DFT results

| Formula | Space group | System | Functional | Volume per atom [Å^3/atom] |
|---|---|---|---|---|
| Hf3N5Zr2 | R-3m | (0001) in-plane biaxial strain of -0.5% | PBE | 12 |